Computed values

formula  space group  system  method  result  experiment
AlB2-type YB2  -  -  PBEsol  lattice parameter a 3.273 angstrom; c 3.822 angstrom; density 5.176 g/cm^3; mean NN distance 2.156 angstrom; min. B–1NN distance 1.890 angstrom; maximum distance from B to its first-shell neighbors 1.890 angstrom  a = 3.298, c = 3.843 Å (hexagonal), density 5.07 g/cm³ (AlB2 type, X-ray density)
ZrPtGe  F-43m  +1% biaxial strain in the (111) plane  PBEsol  lattice parameter a 6.153 angstrom; density 10.24 g/cm^3; mean NN distance 2.642 angstrom; min. Ge–1NN distance 2.638 angstrom; maximum distance from Ge to its first-shell neighbors 2.673 angstrom; strain perpendicular to the (111) plane -0.788 %  -